InGaZnO₄ (amorphous, low density, 5.53 g/cm³), Zn atom (bonded to 5 O; 3.94 Å from the defect) at an O vacancy holding one H (charge -1; as H on metal; the missing O was bonded to 2 In and 1 Ga; nearest metals In at 1.4 Å, In at 2.1 Å, Ga at 2.7 Å, Ga at 3.2 Å and Zn at 3.2 Å) | HSE06 on r2SCAN geometries (remark: such values missed their lab check; a learned potential made the glass; it may ionize in a larger cell; metals trap two of the electrons, and in HSE06 such forms are almost never as stable as charge +1) | ⁶⁷Zn quadrupolar coupling constant C_Q 13.8 MHz